Simulation summary

| Compound | Space group | System | Functional | Remark | Change in work of separation per Ca solute atom vs. the undoped crystal, without surface relaxation [eV] | Maximum traction under rigid separation (estimated at the r2SCAN peak-traction opening) [GPa] | Relative change in cohesive strength vs. the pure crystal (estimated at the r2SCAN peak-stress separation) [%] |
|---|---|---|---|---|---|---|---|
| Ru | P63/mmc | cleavage through a sheet of Ca on Ru sites in the (0001) plane, 3.95 Ca per nm² or 1 per 4 primitive cells of the plane, neutral cell, cut between atomic planes 2.13 Å apart | PBEsol on rescaled r²SCAN geometries | not checked against measurements | -1.62 | 34.0 | -19.3 |
| cubic copper (Cu) | Fm-3m | decohesion at a (111) layer of calcium atoms substituting for copper, 4.52 Ca per nm² or 1 per 4 primitive cells of the plane, neutral cell, cut between atomic planes 2.06 Å apart | PBEsol on rescaled r²SCAN geometries | not checked against measurements | -0.86 | 18.3 | -23.0 |